Simulation summary

crystal; space group; case; theory; remark; result
α-quartz SiO2; -; complex of As on the Si site and F on the O site, charge -1, spin 1/2, about C1 symmetry, nucleus: O with 1 Si at 1.58 Å and 1 As at 2.04 Å, 2.04 Å from the atom with the most spin; r2SCAN on HSE06 geometries; "this charge is never the stable one; in a test radical the isotropic part was over 25% off the all-electron value"; "isotropic ¹⁷O hyperfine coupling a -40.0 MHz; axial ¹⁷O hyperfine coupling b (A∥ = a + 2b) -11.3 MHz"
ordered Hf0.5Zr0.5O2; Pc; La on the Hf site, polar orthorhombic phase, Hf and Zr in alternate (001) planes, charge 0, spin 1/2, about C1 symmetry, nucleus: O with 1 Hf at 2.02 Å, 1 Zr at 2.15 Å, 1 O at 2.28 Å and 1 La at 2.51 Å, 2.28 Å from the atom with the most spin; HSE06 hybrid DFT; "a lower, rearranged state exists; the defect's images may have set the spin's place"; "isotropic ¹⁷O hyperfine coupling a -48.1 MHz; axial ¹⁷O hyperfine coupling b (A∥ = a + 2b) -63.2 MHz; quadrupole coupling eQVzz/h of ¹⁷O -6.33 MHz; field-gradient asymmetry η 0.50; net spin on the atom (in its Voronoi cell) 0.391 electrons; net s spin on the atom (in its PAW sphere) 0.009 electrons"
m-HfO2; -; C interstitial, charge -1, spin 1/2, about C1 symmetry, nucleus: O with 4 Hf at 2.12 to 2.32 Å, 2.64 Å from the atom with the most spin; HSE06 hybrid DFT; this charge is never the stable one; "isotropic ¹⁷O hyperfine coupling a -5.02 MHz; axial ¹⁷O hyperfine coupling b (A∥ = a + 2b) -2.73 MHz; net spin on the atom (in its Voronoi cell) 0.018 electrons; net s spin on the atom (in its PAW sphere) 0.001 electrons; net p spin on the atom (in its PAW sphere) 0.011 electrons"
monoclinic Ga2O3; -; complex of Ge on the Ga site and a Ga vacancy, charge -1, spin 1/2, on the Ga site with 4 O at a mean 1.84 Å and the Ga site with 4 O at a mean 1.84 Å, about Cs symmetry, nucleus: O with 4 Ga at 1.87 to 2.12 Å, 2.56 Å from the atom with the most spin, mean of 2 alike; r2SCAN on HSE06 geometries; "this charge is never the stable one; in a test radical the isotropic part was over 25% off the all-electron value"; "isotropic ¹⁷O hyperfine coupling a -6.94 MHz; axial ¹⁷O hyperfine coupling b (A∥ = a + 2b) -8.40 MHz"
α-Al2O3; R-3c; H interstitial, charge 0, spin 1/2, about S6 symmetry, nucleus: O with 4 Al at 1.86 to 1.98 Å and 1 H at 2.03 Å, 2.03 Å from the atom with the most spin, mean of 6 alike; DD-PBE0 on HSE06 geometries; this charge is never the stable one; "isotropic ¹⁷O hyperfine coupling a -40.6 MHz; axial ¹⁷O hyperfine coupling b (A∥ = a + 2b) -9.40 MHz; quadrupole coupling eQVzz/h of ¹⁷O 2.27 MHz; net spin on the atom (in its Voronoi cell) 0.051 electrons"
InGaZnO4; P2/m; Pt on Ga's site, Ga and Zn ordered in rows, charge 0, spin 1/2, about Cs symmetry, nucleus: O with 1 Ga at 1.83 Å, 1 Zn at 2.01 Å and 1 Pt at 2.02 Å, 2.02 Å from the atom with the most spin, mean of 2 alike; HSE06 hybrid DFT; -; "isotropic ¹⁷O hyperfine coupling a -4.42 MHz; axial ¹⁷O hyperfine coupling b (A∥ = a + 2b) -7.94 MHz; quadrupole coupling eQVzz/h of ¹⁷O 6.00 MHz; field-gradient asymmetry η 0.66; net spin on the atom (in its Voronoi cell) 0.045 electrons; net s spin on the atom (in its PAW sphere) 0.001 electrons"
ZnO; -; Co on the Zn site, charge 0, spin 3/2, about C3v symmetry, nucleus: O with 4 Zn at 1.97 to 1.98 Å, 4.98 Å from the atom with the most spin, mean of 9 alike; HSE06 hybrid DFT; -; "isotropic ¹⁷O hyperfine coupling a -0.40 MHz; axial ¹⁷O hyperfine coupling b (A∥ = a + 2b) -0.14 MHz; quadrupole coupling eQVzz/h of ¹⁷O 0.07 MHz; net spin on the atom (in its Voronoi cell) 0.001 electrons; net p spin on the atom (in its PAW sphere) 0.001 electrons"
monoclinic ZrO2; -; complex of an O vacancy and a Zr vacancy, charge -3, spin 1/2, on the O site with 3 Zr at a mean 2.09 Å, about C1 symmetry, nucleus: O with 2 Zr at 1.94 to 1.95 Å, 3.66 Å from the atom with the most spin; r2SCAN on HSE06 geometries; in a test radical the isotropic part was over 25% off the all-electron value; "isotropic ¹⁷O hyperfine coupling a -5.99 MHz; axial ¹⁷O hyperfine coupling b (A∥ = a + 2b) -1.20 MHz"
bixbyite In2O3; -; complex of N on the O site and Si on the In site, charge +1, spin 1/2, on the In site with 6 O at a mean 2.19 Å, about C1 symmetry, nucleus: O with 1 Si at 1.68 Å and 2 In at 2.44 to 2.45 Å, 2.86 Å from the atom with the most spin; HSE06 hybrid DFT; this charge is never the stable one; "isotropic ¹⁷O hyperfine coupling a -5.44 MHz; axial ¹⁷O hyperfine coupling b (A∥ = a + 2b) -4.44 MHz; quadrupole coupling eQVzz/h of ¹⁷O -4.62 MHz; field-gradient asymmetry η 0.53; net spin on the atom (in its Voronoi cell) 0.024 electrons; net s spin on the atom (in its PAW sphere) 0.001 electrons"